Calculated properties

1. Zn4RuSc2 [P4/nmm, #129], Cd_Zn, 1 out of 16: SevenNet-0 (machine-learned potential) energy of substitution 0.45 eV
2. Al4CoFe2 [I4/mmm, #139], neutral Al_i, supercell size: 28 atoms: DFT (r2SCAN) (remark: doubtful: the average over energy may be far from the value at the Fermi level itself, and can even change the other way) near-Fermi-level density of states (DOS, window half-width ≈ 0.4 eV) 0.548 states/eV per atom
3. Mg2Co3CuO8 [R3m], Rh substituting for Co, 1 in 6: HSE12s (remark: doubtful) calculated widest band gap in the vicinity of the Fermi level 1.055 eV
4. BaC2 [C2/c], (010) surface, 9.4 Å film: optB88-vdW ionization potential (IP) 4.21 eV
5. In3Ga2As4Sb [Cm], (010) surface, 4.2 Å film: hybrid DFT (HSE06) electron affinity 3.37 eV
6. CaMg4Au2 [P42/mnm], (001) surface, 4.4 Å film: PET-MAD-S 1.6 (machine-learned potential) surface energy γ 0.91 J/m²
7. 6H-Ta2Ba4O9 [P63/m, #176], Rb_Ba (site 3 of 3), 1 out of 8: PBE0 calculated widest band gap in the vicinity of the Fermi level 4.560 eV, total spin magnetic moment of the cell 1 μB, maximum site-projected spin moment 0.269 μB
8. Al2Mg2S2Se3 [P-3m1, #164], 2D slab, 2 layers thick: rVV10 ionization potential (IP) 4.89 eV
9. HfSeHBr [R3m, #160], 2D slab, 3 layers thick: MACE-MPA-0+D3(BJ) (machine-learned potential) cleavage energy Ecl 0.40 J/m²
10. TiPd2Sb [P4/mmm], Ge substituting for Sb, 1 in 8: DFT (r2SCAN) energy of substitution 0.16 eV
11. Al7ZnBa2 [P-4m2, #115]: vdW-DF-cx near-Fermi-level density of states (DOS, window half-width ≈ 0.4 eV) 0.305 states/eV per atom
12. ZnCd2SSe2 [Pm, #6]: DFT (PBEsol) calculated widest band gap in the vicinity of the Fermi level 0.620 eV, calculated highest occupied to lowest unoccupied eigenvalue gap 0.620 eV